First-principles data

1. Cs₂LiInCl₆ (Fm-3m, no. 225): r2SCANh calculated bandgap energy 4.3 eV